DFT results

B2GP-PLYP-D3(BJ)//ωB97X-D3(BJ) predicts that the gas-phase ion-pair formation e⁻ + B(CH2SiMe3)Cl2 → B(CH2SiMe3)Cl⁺ + Cl⁻ + e⁻ (remark: not checked against measurements) has a thermochemical threshold energy at 0 K of 7.67 eV.
PBE0-D3(BJ)//ωB97X-D3(BJ) gives F⁻ formation from gaseous RuF2(CO)2 by electron-induced ion-pair dissociation, leaving RuF(CO)2⁺ (remark: not checked against measurements; a ground state's spin is unsure) a thermochemical threshold energy at 0 K of 9.19 eV.
B2GP-PLYP-D3(BJ)//ωB97X-D3(BJ) predicts that the reaction TiHF3(g) + e⁻ → TiF3⁺(g) + H(g) + 2e⁻ (remark: not checked against measurements) has a thermochemical threshold energy at 0 K of 11.66 eV.
CCSD(T)//ωB97X-D3(BJ) predicts that S⁻ production by DEA to gas-phase S3 with S2 as the neutral fragment (parent molecule: trisulfur) (remark: not checked against measurements; spin-contaminated) has a thermochemical threshold energy at 0 K of 0.45 eV.
B2GP-PLYP-D3(BJ)//ωB97X-D3(BJ) gives the gas-phase dissociative electron attachment e⁻ + AsF2Cl → AsF2⁻ + Cl (remark: not checked against measurements) a thermochemical threshold energy at 0 K of 2.33 eV.
B2GP-PLYP-D3(BJ)//ωB97X-D3(BJ) gives the gas-phase dissociative electron attachment e⁻ + GaBr3(PMe3) → GaBr3⁻ + PMe3 (remark: not checked against measurements) a thermochemical threshold energy at 0 K of -0.32 eV.
ωB97M-V//ωB97X-D3(BJ) gives RuCl⁻ formation by electron attachment to gas-phase RuOCl with loss of a neutral oxygen atom (remark: not checked against measurements; a ground state's spin is unsure) a thermochemical threshold energy at 0 K of 3.13 eV.
PBE0-D3(BJ)//ωB97X-D3(BJ) gives the gas-phase dissociative ionization e⁻ + AlMe2(NEtMe) → AlMe(NEtMe)⁺ + CH3 + 2 e⁻ (remark: not checked against measurements) a thermochemical threshold energy at 0 K of 9.33 eV.
r2SCAN-D4//ωB97X-D3(BJ) predicts that the gas-phase ion-pair formation e⁻ + GeF3 → GeF2⁺ + F⁻ + e⁻ (remark: not checked against measurements) has a thermochemical threshold energy at 0 K of 11.14 eV.
CCSD(T)//ωB97X-D3(BJ) predicts that the gas-phase ion-pair formation e⁻ + LaCl2(NMe2) → LaCl2⁺ + NMe2⁻ + e⁻ (remark: not checked against measurements) has a thermochemical threshold energy at 0 K of 9.23 eV.
PBE0-D3(BJ)//ωB97X-D3(BJ) gives the gas-phase dissociative ionization e⁻ + GeMe2(SiH3) → GeMe(SiH3) + CH3⁺ + 2 e⁻ (remark: not checked against measurements) a thermochemical threshold energy at 0 K of 12.30 eV.
B2GP-PLYP-D3(BJ)//ωB97X-D3(BJ) gives the gas-phase dissociative ionization e⁻ + WO2H(OiPr) → W(O)H(OiPr) + O⁺ + 2 e⁻ (remark: not checked against measurements) a thermochemical threshold energy at 0 K of 21.31 eV.
B2GP-PLYP-D3(BJ)//ωB97X-D3(BJ) gives the gas-phase dissociative ionization e⁻ + ZnEt(NCO) → Zn(NCO)⁺ + C2H5 + 2 e⁻ (remark: not checked against measurements) a thermochemical threshold energy at 0 K of 11.92 eV.
r2SCAN-D4//ωB97X-D3(BJ) gives the gas-phase dissociative ionization e⁻ + Mo(CO)4(SMe2) → Mo(CO)3(SMe2) + CO⁺ + 2 e⁻ (remark: not checked against measurements) a thermochemical threshold energy at 0 K of 15.63 eV.
ωB97M-V//ωB97X-D3(BJ) gives OH⁻ formation from InCl(OH)2 by gas-phase DEA with loss of neutral InCl(OH) (remark: not checked against measurements) a thermochemical threshold energy at 0 K of 1.80 eV.
PBE0-D3(BJ)//ωB97X-D3(BJ) predicts that F⁻ production by DEA to gas-phase C2F5Cl with CF2ClCF2 as the neutral fragment (parent molecule: chloropentafluoroethane) (remark: not checked against measurements) has a thermochemical threshold energy at 0 K of 1.90 eV.
r2SCAN-D4//ωB97X-D3(BJ) predicts that gas-phase Co(SiCl3)(CO)3⁺ production via e⁻ + Co(SiCl3)(CO)4 → Co(SiCl3)(CO)3⁺ + CO + 2e⁻ (remark: not checked against measurements; the double hybrid and the other functionals disagree) has a thermochemical threshold energy at 0 K of 9.64 eV.
CCSD(T)//ωB97X-D3(BJ) gives the reaction PtH2(g) + e⁻ → PtH⁺(g) + H(g) + 2e⁻ (remark: not checked against measurements) a thermochemical threshold energy at 0 K of 12.52 eV.
ωB97M-V//ωB97X-D3(BJ) gives Br⁻ formation from gaseous ZrBr3 by electron-induced ion-pair dissociation, leaving ZrBr2⁺ (remark: not checked against measurements) a thermochemical threshold energy at 0 K of 8.40 eV.
ωB97M-V//ωB97X-D3(BJ) gives the gas-phase reaction e + C3H8 → CH3⁺ + C2H5 + 2e (parent molecule: propane) a thermochemical threshold energy at 0 K of 13.50 eV.
ωB97M-V//ωB97X-D3(BJ) predicts that the formation of the CO⁺/CoBr(CO)⁻ ion pair in electron collisions with free CoBr(CO)2 molecules (remark: not checked against measurements; unsure, as CCSD(T) disagrees; spin-contaminated) has a thermochemical threshold energy at 0 K of 13.40 eV.
ωB97M-V//ωB97X-D3(BJ) gives GaBr2⁻ formation by electron attachment to gas-phase GaClBr2 with loss of a neutral chlorine atom (remark: not checked against measurements) a thermochemical threshold energy at 0 K of 0.87 eV.
CCSD(T)//ωB97X-D3(BJ) predicts that S⁻ production by DEA to gas-phase WSF with WF as the neutral fragment (remark: not checked against measurements) has a thermochemical threshold energy at 0 K of 3.67 eV.
ωB97M-V//ωB97X-D3(BJ) predicts that the gas-phase dissociative ionization e⁻ + ZnMe2(NCMe) → ZnMe2 + MeCN⁺ + 2 e⁻ (NCMe: acetonitrile) (remark: not checked against measurements) has a thermochemical threshold energy at 0 K of 12.02 eV.
ωB97M-V//ωB97X-D3(BJ) gives the gas-phase dissociative electron attachment e⁻ + HfBr3 → HfBr2 + Br⁻ (remark: not checked against measurements; spin-contaminated) a thermochemical threshold energy at 0 K of 1.05 eV.
ωB97M-V//ωB97X-D3(BJ) gives the gas-phase dissociative ionization e⁻ + Ru(C2H4)(CO)2 → Ru(C2H4)(CO)⁺ + CO + 2 e⁻ (remark: not checked against measurements; unsure, as CCSD(T) disagrees) a thermochemical threshold energy at 0 K of 8.52 eV.
r2SCAN-D4//ωB97X-D3(BJ) predicts that the gas-phase dissociative electron attachment e⁻ + Ni(EtCp)2 → Ni(EtCp)⁻ + EtCp (remark: not checked against measurements; a ground state's spin is unsure) has a thermochemical threshold energy at 0 K of 2.94 eV.
B2GP-PLYP-D3(BJ)//ωB97X-D3(BJ) gives F⁻ production by DEA to gas-phase SnF3(OH) with SnF2(OH) as the neutral fragment (remark: not checked against measurements) a thermochemical threshold energy at 0 K of 1.23 eV.
r2SCAN-D4//ωB97X-D3(BJ) predicts that the gas-phase dissociative ionization e⁻ + MoOCl(OiPr) → MoCl(OiPr)⁺ + O + 2 e⁻ (remark: not checked against measurements) has a thermochemical threshold energy at 0 K of 13.94 eV.
r2SCAN-D4//ωB97X-D3(BJ) gives the gas-phase dissociative ionization e⁻ + CoOF2 → CoF2⁺ + O + 2 e⁻ (remark: not checked against measurements) a thermochemical threshold energy at 0 K of 13.55 eV.
ωB97M-V//ωB97X-D3(BJ) gives the gas-phase dissociative electron attachment e⁻ + CH3CHF2 → CHF2CH2 + H⁻ (parent molecule: 1,1-difluoroethane) (remark: not checked against measurements) a thermochemical threshold energy at 0 K of 3.68 eV.
PBE0-D3(BJ)//ωB97X-D3(BJ) predicts that the gas-phase dissociative electron attachment e⁻ + AlMe2(OPh) → AlMe2⁻ + OPh (remark: not checked against measurements) has a thermochemical threshold energy at 0 K of 3.37 eV.